DFT results

Mg2Al2Se5 (P-3m1) was studied in GW (G0W0 from PBEsol), where its calculated E_gap equals 2.52 eV.